Simulation summary

Crystal & Space group & System & Method & Remark & Result & measured \\
\hline
BaZrGeO$_5$ & C2/c & $\mathrm{Bi_{Ge}}$, 1 in 4 & r²SCANh & - & calculated maximum gap around the Fermi energy 2.489 eV; calculated electronic gap between occupied and empty levels 1.289 eV; total spin moment m$_s$ of the cell 1 μ_B; highest spin magnetic moment among all atomic sites 0.242 μ_B & - \\
Fr$_2$NiO$_2$ & I4/mmm & $\mathrm{Cl_{O}}$, 1 in 10 & HSE06 & doubtful & calculated maximum gap around the Fermi energy 2.544 eV & - \\
langasite-type Ba$_3$Ga$_3$Si$_2$TaO$_{14}$ & - & - & HSE06 & - & calculated maximum gap around the Fermi energy 5.625 eV; calculated electronic gap between occupied and empty levels 5.625 eV & - \\
trilithium niobate & Pmn2$_1$ & $\mathrm{O_{i}}^{0}$, 32-atom cell & HSE06 & - & calculated maximum gap around the Fermi energy 6.002 eV; calculated electronic gap between occupied and empty levels 6.002 eV & - \\
Cu$_2$Al$_2$S$_3$Te & C2 & $\mathrm{As_{Te}}$, 1 in 4 & M05 & - & calculated maximum gap around the Fermi energy 1.691 eV; calculated electronic gap between occupied and empty levels 1.475 eV; total spin moment m$_s$ of the cell 1 μ_B; highest spin magnetic moment among all atomic sites 0.220 μ_B & - \\
Cd$_2$OS & Cm & - & r²SCAN0 & - & calculated maximum gap around the Fermi energy 2.149 eV; calculated electronic gap between occupied and empty levels 2.149 eV & - \\
BaSn2Te3 & Pmc21 & - & DD-PBE0 & - & calculated maximum gap around the Fermi energy 0.778 eV; calculated electronic gap between occupied and empty levels 0.778 eV & - \\
Cu2ZnSnSSe3 & P1 & Pb substituting for Sn, 1 in 4 & HSE06 & doubtful & calculated maximum gap around the Fermi energy 0.365 eV & Cu2ZnSn(S0.25Se0.75)4 (alloy, kesterite, I-4): optical gap = 1.1 eV (film, solar cell absorber, S/(S+Se) ratio by EDS, external quantum efficiency) \\